Computed values

Q: What does DFT (PBE) give for TaSiC2 in No. 156?
A: The enthalpy of formation is 0.0 eV per atom.